Computed values

HSE gives MgCdTe2 (I-42d) a hole eff. mass (directional harmonic avg.) of 0.336 m_0, a G_VRH of 14.04 GPa, a VRH Young's modulus of 37.53 GPa, a c11 of 49.54 GPa, a c12 of 32.33 GPa and a c13 of 32.45 GPa. r²SCAN gives scheelite-type scandium orthovanadate (remark: doubtful) a hole eff. mass (directional harmonic avg.) of 1.837 m_0. GGA-PBEsol predicts that BiSb3O2S4 (Cm) has a hole eff. mass (directional harmonic avg.) of 0.623 m_0 and a formation energy referenced to the C2/m phases of Bi2OS2 and Sb2OS2 of 16.69 meV per atom. mTASK predicts that a 2D sheet of In2S3 (indium sulphide) (Cm) (3-layer slab) has a hole eff. mass (directional harmonic avg.) of 0.826 m_0. mBEEF gives CsCaInBr6 (P312) (remark: doubtful) a hole eff. mass (directional harmonic avg.) of 5.803 m_0. WC predicts that CsBaIrH6 (F-43m) (remark: doubtful) has a hole eff. mass (directional harmonic avg.) of 7.668 m_0. r²SCAN gives MgCdZnSe3 (P3m1) a hole eff. mass (directional harmonic avg.) of 0.381 m_0. MGGAC gives SrGe2As2 (R-3m) (remark: doubtful: the gap is so narrow that the bands may be inverted) a hole eff. mass (directional harmonic avg.) of 0.273 m_0. optPBE-vdW gives Mg2TaN3 (C2/m) a hole eff. mass (directional harmonic avg.) of 0.515 m_0, a G_VRH of 137.4 GPa, a VRH Young's modulus of 331.4 GPa, a polycrystalline Poisson's ratio ν (Hill average) of 0.206 and a longitudinal sound velocity v_l (polycrystalline) of 7.234 km/s. HSE gives In2Ga3P5 (Imm2) a hole eff. mass (directional harmonic avg.) of 0.253 m_0. r²SCAN predicts that Sn2SeSO10 (C2) (remark: doubtful) has a hole eff. mass (directional harmonic avg.) of 3.105 m_0. mBEEF predicts that KSnF3 (R-3) has a hole eff. mass (directional harmonic avg.) of 2.829 m_0.